When Zn-for-Si substitution near the interface of a-SiO$_2$ capping a-InGaZnO$_4$ (model 2) (1.6 Å into the amorphous SiO2 from interface 2, at a site bonded to 4 O) is calculated with HSE06 hybrid DFT (remark: one site in one model), the net spin moment, q = +1 is 1 μB, the nearest-neighbor distance of the Zn atom, to O, charge state +1 is 1.825 Å, the IAO atomic charge of Zn for the defect in charge state +1 is 1.52 e and the largest local magnetic moment by Hirshfeld analysis, on O, charge state +1 is 0.47 μB. When N on O's site next to N on O's site in Si2N2O (Cmc21) (charge -1, spin 1/2, about Cs symmetry, nucleus: O with 2 Si at 1.62 Å, 5.19 Å from the atom with the most spin, mean of 2 alike) is calculated with PBEsol on HSE06 geometries (remark: this charge is never the stable one), the a$_{iso}$(¹⁷O) is -3.30 MHz, the anisotropic ¹⁷O hyperfine coupling constant b (A∥ = a + 2b) is -0.59 MHz, the ¹⁷O quadrupole coupling constant is -5.00 MHz and the N↑ − N↓ in the atom's Voronoi cell is 0.004 electrons. When the reaction Ni(CH2CHCH2)(Cp)* → Ni(Cp)* + CH2CHCH2* on Si-terminated NiSi2(111) precovered with 5.2 CH2CHCH2 per nm² (1.15 nm² cell) is calculated with RPBE//rev-vdW-DF2 (remark: the surface itself rearranges; the layer rearranges into a lower form than its reference; the barrier may be too high, as the path starts above the reactants' lowest state; counts from the reactant's rearranged layer; the top may be too high, as its layer is in a higher form than the reactant's; the search may have missed a lower arrangement of the layer; the path may rise further; a lower path may have been missed; only an estimate, as no saddle converged; the reactant is unbound in this method, so this means little), the reaction barrier measured from the adsorbed reactant is 5.10 eV. When the Ag impurity on the (111) surface of Co (Fm$\bar{3}$m) (unreconstructed, with the B step (close-packed, with a triangular microfacet), on the vicinal (332) surface with terraces 11.3 Å wide, one Ag per 7.3 Å of step, with Ag in place of a top-layer Co atom in the terrace's middle) is calculated with DFT (PBEsol), the magnetic moment on the Ag atom is 0.0 μB. We ran r2SCAN meta-GGA on Si on Hf's site next to Ta on Hf's site in HfO2 (Pca21) (charge +1, C1 symmetry, local vibrational mode: the highest of 3) (remark: its lab check passed, but had no case like this; the structure may be metastable in r2SCAN) and found that its harmonic vibrational frequency is 877 cm^-1, its harmonic LVM frequency ω with ³⁰Si instead of ²⁸Si as the defect Si atom is 868 cm^-1 and its ¹⁸O-labelled mode wavenumber in the harmonic approximation (label replacing one ¹⁶O at 1.67 Å from the Si of the defect) is 847 cm^-1. We ran ωB97X-D3(BJ) on the gas-phase silylation Ti(CH3)Cl3 + SiH2Cl2 → Ti(SiHCl2)(CH3)Cl2 + HCl and found that its Δ$_r$S(298 K, 1 bar) is -0.3 J/(mol K) and its ΔZPE of reaction is -9.2 kJ/mol. When an O vacancy near the interface of orthorhombic HfO2(100) on amorphous Al2O3 (0.8 Å into the orthorhombic HfO2 from interface 1, at a site bonded to 1 Al + 2 Hf) is calculated with HSE06 hybrid DFT (remark: one site in one model; this method missed its lab check), the ε(+1/0) − E$_{VBM}$, a-Al$_2$O$_3$ is 4.32 eV, the (+1/0) charge transition level below the CBM of amorphous Al$_2$O$_3$ is 1.12 eV, the E(0/-1) − E$_v$, orthorhombic HfO$_2$ is 5.50 eV, the depth of the (0/-1) trap level below the conduction band edge of orthorhombic HfO$_2$ is 0.53 eV, the ε(0/-1) − E$_{VBM}$, a-Al$_2$O$_3$ is 5.17 eV and the (0/-1) charge transition level below the CBM of amorphous Al$_2$O$_3$ is 0.26 eV. We ran BEEF-vdW on rev-vdW-DF2 geometries on an ordered monolayer of the carboxylic acid C13H23F3O2 (R-COOH → RCOO* + H*, R = 12,12,12-trifluorododecyl, H* on a surface anion) on adsorbate-free GaN(10$\bar{1}$0) (2.43 molecules per nm², 2 per cell) (remark: this kind of calculation missed its lab check; such changes were mostly too negative) and found that its ΔWF upon coating (vacuum-level offset, band bending not included) is -0.47 eV. We ran HSE06-D3(BJ)//r2SCAN+rVV10 on the etch step *Zn + *SH + HF(g) + NH3(g) → *Zn-F + H2S(g) + NH3(g) (HF turning SH into H2S, with NH3 as the proton's relay) on zb-ZnS(110) with 1 ML H$_2$S (one per top Zn), a third of the H$_2$S dissociated to SH + H (1.22 nm² cell) (remark: not checked against measurements) and found that its total adsorption energy of both molecules before reaction, negative if bound is -1.29 eV and its ΔE$_{rxn}$ (separated reactants → separated products) is 0.28 eV. We ran RPBE on r2SCAN geometries on Sn diffusion by exchange with a vacancy in tungsten carbide (WC) (P$\bar{6}$m2) (on C's site, paired with a vacancy of C, rich limits set by the pure elements or spontaneous vacancies, ignoring other compounds) (remark: the same calculation in r2SCAN missed its lab check; an upper bound; diffusion in real samples may be far faster) and found that its activation energy of diffusion with equilibrium vacancies, W-rich is 5.25 eV and its activation energy of diffusion with equilibrium vacancies, C-rich is 5.66 eV. We ran HSE06 hybrid DFT on a Si dangling bond (backed by three Si) with N in place of the Si near the interface of SiO2 on Si(001) (0.8 Å into the Si from interface 2) (remark: one site in one model) and found that its net spin moment, q = 0 is 0.00 μB, its nearest-neighbor distance of the N atom, to Si, charge state 0 is 1.816 Å and its IAO atomic charge of N for the defect in charge state 0 is -0.97 e. We ran PBE0-D3(BJ)/SMD//B3LYP-D4 with 12 explicit outer waters on the aqueous conversion of [Sn(OH)$_4$(H$_2$O)$_2$] and C$_{10}$H$_{16}$N$_2$O$_8$ into [Sn(C$_{10}$H$_{12}$N$_2$O$_8$)(H$_2$O)$_2$] with elimination of 4 H$_2$O (ligand, in any protonation state: ethylenediaminetetraacetate) (remark: not checked against measurements, and ωB97M-V/SMD's mean absolute error on binding constants is 2.5 log units) and found that its log K$_{eq}$ at 25 °C is 15.5. When the Sr$_\text{Si}$ defect in beta-Si$_3$N$_4$ (charge -2, Sr relaxed off the site, like an interstitial beside a vacancy, no free-carrier scattering, 1e20 defects/cm³) is calculated with r2SCAN + T-matrix and Boltzmann transport (remark: this method missed its lab check on dopants that give free carriers; the defect's scattering is probably a little low; this method makes the pure crystal's conductivity far too high), the κ$_{lat}$ perpendicular to c at 300 K is 52.0 W/m·K and the c-axis lattice thermal conductivity κ$_L$ at 300 K is 83.8 W/m·K. When the (Y$_\text{Al}$–Mg$_\text{Al}$) defect complex in wurtzite AlN (charge 0, spin 1/2, about Cs symmetry, nucleus: N with 2 Al at 1.87 to 1.88 Å, 1 Mg at 2.12 Å and 1 Y at 2.17 Å, with the most spin) is calculated with HSE06 hybrid DFT, the integrated p spin density inside the atomic PAW sphere is 0.469 electrons. We ran rev-vdW-DF2//r2SCAN+rVV10 on H$_2$O$_2$ adsorbed on α-cristobalite SiO$_2$(101) with 4.9 F per nm² (coverage 0.61 per nm², intact) (remark: not checked against measurements) and found that its binding energy to the surface (negative if bound) is -0.32 eV. When one Ne atom on free-standing monolayer 1H-MoS2 with a vacancy of one Mo and three of its S neighbours (cut from the upper face) is calculated with rev-vdW-DF2 on r2SCAN+rVV10 geometries (remark: r2SCAN+rVV10 missed its lab check on the few such cases measured; the defect has reconstructed, with an atom moved to another site; partly strain, at r2SCAN+rVV10's lattice constant), the ΔE (free gas → permeation TS) is 2.76 eV and the transition-state energy above the upper-side physisorption well for passing through the sheet is 2.81 eV. We ran DFT (PBEsol) on the Sn$_\text{Ta}$ defect in Ta (Im$\bar{3}$m) (remark: this method missed its lab check) and found that its change in defect formation energy at -1.5% volumetric strain under hydrostatic deformation is 58 meV, its change in defect formation energy at +1.5% volumetric strain under hydrostatic deformation is -59 meV, its change in defect formation energy at -2% biaxial strain in the (110) plane is 65 meV, its change in defect formation energy at +2% biaxial strain in the (110) plane is -77 meV, its ΔE$_f$ at -1% strain under uniaxial stress along [100] is 8 meV and its ΔE$_f$ at +1% strain under uniaxial stress along [100] is -12 meV. We ran r2SCAN meta-GGA on the V_C–P complex in titanium carbide (TiC) (Fm$\bar{3}$m) (P next to 6 Ti) (remark: rough, from a coarse k-mesh) and found that its V$_{rel}$ is 9.2 Å3. We ran r2SCAN meta-GGA on the (O$_\text{P}$–Mg$_\text{Ga}$) defect complex in zinc-blende GaP (charge -2, Cs symmetry, local vibrational mode: the 2nd highest of 4, shared by the defect's O and Mg) and found that its isotopic shift in harmonic frequency when the defect's ¹⁶O is replaced by ¹⁸O is -20.4 cm^-1 and its Δω$_{harm}$ (²⁴Mg → ²⁶Mg at the defect Mg) is -4.3 cm^-1. When Fe adatom at a close-packed V(110) step is calculated with transition-state theory on r2SCAN+rVV10 with PBEsol's prefactor (remark: this method missed its lab check on barriers; the adatom is metastable, as it's lower once it enters or rearranges the surface; functionals disagree on its spin), the single-path rate of terrace migration by hopping at 25 °C is 2.7e+10 s⁻¹ and the single-path rate of terrace migration by hopping at 100 °C is 7.2e+10 s⁻¹. When polar orthorhombic (Pca21) Hf0.5Zr0.5O2 with Y on 12.5% of the cation sites and compensating vacancies on 3.12% of the O sites (clamped to the polar phase's (111) plane at +2% biaxial strain, in its own lowest orientation, one quasi-random Hf14Zr14Y4O62 cell) is calculated with HSE06 on r2SCAN+rVV10 geometries (remark: not checked against measurements; the polar phase is strongly distorted; the best-oriented polar phase is strongly distorted), the shift of the highest occupied level from its position in the polar Pca2_1 film, using anion alignment is 0.00 eV and the conduction band minimum relative to that of the polar Pca21 film (aligned at the anions) is 0.00 eV. When a Ga atom (bonded to 4 O at 1.78 to 1.89 Å) in Ga-Zn-O in the amorphous phase (Ga:Zn at. ratio 5:1) (defect-free, quenched sample 5) is calculated with r2SCAN meta-GGA (remark: such values missed their lab check; a learned potential made the glass), the ⁷¹Ga quadrupole coupling C_Q (eQV_zz/h) is -22.4 MHz and the quadrupolar asymmetry is 0.32. We ran RPBE//rev-vdW-DF2 on acac adsorbed on Al/Ru-terminated RuAl(110) (acac: acetylacetonate) (remark: the same calculation in rev-vdW-DF2 missed its lab check) and found that its formation energy relative to CH$_4$(g), H$_2$O(g) and H$_2$(g) is 5.92 eV. When diffusion of the interstitial O along the coincidence interface of NiAl(110) with Ru(0001) (matched at 8:15 surface cells, rotated by 30°, Ru strained by -0.2% and -2.2%) is calculated with r2SCAN meta-GGA (remark: this method missed its lab check; an idealized interface), the migration barrier along [001] is 0.72 eV, the migration barrier along [1$\bar{1}$0] is 0.57 eV, the minimum migration barrier over directions, relative to the bulk value is 0.51 eV and the migration barrier in the easiest direction minus the bulk's, plus the segregation energy is -0.21 eV. We ran HSE06 hybrid DFT on H_i in a-InGaZnO$_4$ (mean over 7 sites with 2 In + 1 Ga around the hydroxyl's O) (remark: a learned potential made the glass; not checked against measurements) and found that its smallest single-jump barrier for the proton to move to another O, charge +1 is 0.61 eV. When a Si dangling bond (backed by three Si) near the interface of HfSiO4 on Si(001) (0.5 Å into the Si from interface 2, the lower (001) face of Si against HfSiO4, total charge 0, reaction: Si-H + H2O → Si-OH + H2) is calculated with HISS (remark: one path at one site in one model; an end point may not be fully relaxed; not checked against measurements), the E$_{TS}$ − E$_{IS}$ is 1.44 eV, the barrier height for the reverse reaction is 1.86 eV and the total-energy change from initial to final state is -0.42 eV. We ran PBE0-D3(BJ) on r2SCAN+rVV10 geometries on the reaction Al-N + H2 → Al-H + H-N of one molecule with one Al-N bond in a-Al$_3$O$_3$N (at one 1.93 Å bond picked for a low product, with the attacked Al bonded to 2 O and 2 N, and the leaving N to 4 Al at angles of 100°, 107° and 107° to the bond) (remark: the same calculation in r2SCAN+rVV10 missed its lab check on reaction energies; a learned potential made the glass; other bonds change too; the search is unsure in glasses with a metal) and found that its Δ$_r$E relative to the infinitely separated molecule and glass, negative if exoergic is -0.16 eV. We ran PBEsol on HSE06 geometries on the Fe$_\text{Ge}$ defect in rutile GeO$_2$ (charge 0, spin 1, about D2h symmetry, nucleus: O with 1 Fe at 1.88 Å and 2 Ge at 1.89 Å, 1.88 Å from the atom with the most spin, mean of 2 alike) and found that its a$_{iso}$(¹⁷O) is 0.59 MHz, its anisotropic ¹⁷O hyperfine coupling constant b (A∥ = a + 2b) is -4.34 MHz, its ¹⁷O quadrupole coupling constant is 7.72 MHz and its N↑ − N↓ in the atom's Voronoi cell is 0.045 electrons. When the transfer of one hydrogen atom from (CH3)2NNH2* to the surface, leaving CH3N(CH2)NH2*, on Ir(111) initially covered with 1.9 Cp rings/nm² (1.61 nm² of surface per periodic cell) is calculated with harmonic transition-state theory on rev-vdW-DF2 (remark: this method missed its lab check on clean surfaces' barriers; the layer has a lower arrangement that the search missed; any barrier to entering the layer is left out; may be too fast, as any rise to the separated fragments isn't counted), the common logarithm of the reaction probability per surface collision from the gas phase at 300 °C, layer blocking not included is -0.1. When the F$_\text{Te}$ defect in zinc-blende CdTe (charge -1) is calculated with r2SCAN meta-GGA, the avg. Bader charge (4 Te sites, 5.1 Å from defect center) is -0.61 e. We ran rev-vdW-DF2 on a supported Zn_6 cluster on 1L HfS$_2$ (1T polytype) (lowest form found, unreacted with the surface) (remark: the same calculation in r2SCAN+rVV10 missed its lab check; a larger cell may hold a lower, longer shape) and found that its E$_b$/n relative to isolated adatoms (positive = attractive) is 0.38 eV, its energy required to detach a single atom from the cluster onto the bare surface as an isolated adatom is 0.59 eV, its excess energy per atom relative to the bulk metal is 0.56 eV, its energy released per atom on forming the adsorbed cluster from free gas-phase atoms (positive if exothermic) is 0.54 eV, its fragmentation energy into adsorbed clusters of 4 and 2 atoms is 0.89 eV and its fragmentation energy into adsorbed clusters of 3 and 3 atoms is 0.68 eV. We ran HSE06 on r2SCAN geometries on an O vacancy holding one H (charge 0; as H on metal; the missing O was bonded to 2 In and 1 Zn; nearest metals Zn at 1.9 Å, In at 1.9 Å, In at 2.9 Å, In at 2.9 Å and Ga at 3.2 Å) in amorphous indium gallium zinc oxide with an atomic ratio of In:Ga:Zn = 4:2:3 (remark: not checked against measurements; a learned potential made the glass; this form is never the stable one in HSE06) and found that its overall ESR hyperfine broadening from In, Ga and H nuclei (standard deviation σ) is 308.9 mT, its root-mean-square width of the entire electron spin resonance spectrum arising from indium, gallium and hydrogen hyperfine interactions (neglecting the nucleus that broadens it most) is 11.5 mT and its spin participation number divided by the number of atoms in the cell (N ≈ 170) is 0.043.